Simulation summary

Ta7Cr6 in R-3m / r2SCAN / density of states within about 0.4 eV of the Fermi energy: 0.772 states/eV per atom